compound & system & method & remark & result \\
\hline
H–Si(111) (one Si–H bond per top-layer atom) & surface Si atom (bonded to 3 Si, and to Si of the adsorbate; 0.1 Å above the adsorbate-free surface's top heavy atom) beside the adsorbed product of the step Si-H* + SiMe3(NMe2) → Si-SiMe3* + HNMe2, coverage 0.87 per nm² & r²SCAN+rVV10 & the product may have lower forms & bond length Si-Si 2.36 Å; bond length Si-Si (to the adsorbate) 2.39 Å \\
clean C54-TiSi₂(001) slab & surface Si atom (bonded to Si and 3 Ti, and to 2 Si of the adsorbate; 0.1 Å above the adsorbate-free surface's top heavy atom) beside reacted Si2H6 (split into 2 × SiH3 (on Si and Ti)), coverage 0.64 per nm² & r²SCAN+rVV10 & the thin slab distorts; the surface is metastable, as it has a lower form; other products may be lower & bond length Si-Si 2.49 Å; shortest bond length Si-Ti 2.58 Å; longest bond length Si-Ti 2.76 Å; shortest bond length Si-Si (to the adsorbate) 2.36 Å; longest bond length Si-Si (to the adsorbate) 2.45 Å \\
(100)-oriented Si₀.₅Ge₀.₅ in the 2×1 dimer reconstruction with one chemisorbed H at every dimer atom & surface Si atom (bonded to Si and Ge, and to 2 F of the adsorbate; 0.6 Å below the adsorbate-free surface's top heavy atom) beside reacted ClF3 (split into Cl (on Si) and 3 × F (on Si)), coverage 0.82 per nm² & r²SCAN+rVV10 & one random arrangement of the alloy; other products may be lower & bond length Si-Si 2.36 Å; bond length Si-Ge 2.40 Å; shortest bond length Si-F (to the adsorbate) 1.61 Å; longest bond length Si-F (to the adsorbate) 1.62 Å \\